compound	symmetry	system	theory	remark	result
Ti2Al	Cmcm	on the lattice of V2Al	r²SCAN+D3(BJ)	-	magnetic moment per atom 0.47 μB per atom
BaSe3 (barium triselenide)	C2/m	-	mBEEF	-	formation energy -1.10 eV per atom
GeSn	Pmma	-	r2SCAN	-	aggregate shear-wave velocity VS 2.465 km/s; Debye temperature from elastic constants 265.4 K
ordered In0.25Al0.75Te0.25Se0.75	Cm	-	PET-OMat-S+D3(BJ) (machine-learned potential)	-	Voigt–Reuss–Hill shear modulus 13.43 GPa; E_VRH 33.93 GPa; highest zone-center phonon frequency of the computed cell 421.8 cm-1; ν_VRH 0.264
CGe7	Pmm2	-	PBEsol	-	formation energy 0.26 eV per atom
ordered Sn0.4Ge0.6S0.4Se0.6	R3m	-	PBEsol	doubtful: it relaxed to a cell whose proportions differ from the given one's by over 8%; without LO-TO splitting	ω_max(Γ) 239 cm-1
Cd2SeTe2Zn	I-4m2	+3.6% shear, axes [001] and [100]	HSE06	without LO-TO splitting	ω_max(Γ) 186 cm-1
AuLuO2	P63/mmc	-	r²SCAN+D3(BJ)	-	conduction-band effective mass 0.61 m_0